Computed values

- Fe4Pt6CoNi intermetallic [P4/mmm, no. 123]: HSE DOS near E_F (about ±0.4 eV) 0.410 states/eV per atom, electron spin polarization in an energy window around E_F -46.51 %, maximum spin magnetic moment on a single atom 3.457 μ_B
- RhCo2Ir9 intermetallic [P4/mmm, no. 123], at the lattice parameters of RhCo2Ni9: v2-sregTM DOS near E_F (about ±0.4 eV) 0.859 states/eV per atom
- NiPdIn2 intermetallic [Pmm2, no. 25], (001)-plane biaxial strain: -1%: GGA-PBEsol DOS near E_F (about ±0.4 eV) 0.404 states/eV per atom, E_strain 2.119 meV/atom, average in-plane stress (tensile positive) -2.156 GPa
- ordered Sr0.5Ca0.5NbO3 [Pmn21, no. 31], +0.75% uniaxial deformation along [010]: r²SCAN DOS near E_F (about ±0.4 eV) 0.301 states/eV per atom, E_strain 0.318 meV/atom, σ (uniaxial, tension positive) 1.284 GPa
- indium ruthenium oxide (InRuO3) [Pnma, no. 62], at the lattice parameters of YRuO3: TM DOS near E_F (about ±0.4 eV) 0.463 states/eV per atom, electron spin polarization in an energy window around E_F -55.33 %, maximum spin magnetic moment on a single atom 0.791 μ_B
- Zr8Pt4Zn3Hg [Immm], +1.5% biaxial strain in the (001) plane: GGA-PBEsol DOS near E_F (about ±0.4 eV) 0.921 states/eV per atom, E_strain 2.114 meV/atom, average in-plane stress (tensile positive) 1.496 GPa
- Zr5VC6 [C2/m], -2.25% biaxial strain in the (001) plane: MS-PBEl DOS near E_F (about ±0.4 eV) 0.256 states/eV per atom
- molybdenum ruthenium iridium oxide (MoRuIrO6) [P-3m1, no. 164], P-3m1 ordered phase, 33% dissimilar pairs: optPBE-vdW (remark: not the ground state) DOS near E_F (about ±0.4 eV) 0.337 states/eV per atom, electron spin polarization in an energy window around E_F -18.41 %, maximum spin magnetic moment on a single atom 1.649 μ_B
- Rh5RuAl6 [Cmmm]: vdW-DF3-opt1 DOS near E_F (about ±0.4 eV) 0.184 states/eV per atom
- Ga2AlN2Sb [P63mc, no. 186]: rev-vdW-DF2 (remark: doubtful) DOS near E_F (about ±0.4 eV) 0.204 states/eV per atom
- hafnium tin selenide (Hf2Sn3Se10) [C2/m, no. 12], (001)-plane biaxial strain: +1.5%: vdW-DF2 DOS near E_F (about ±0.4 eV) 0.272 states/eV per atom
- Pt3AuSn8 intermetallic [R-3, no. 148]: r²SCAN DOS near E_F (about ±0.4 eV) 0.473 states/eV per atom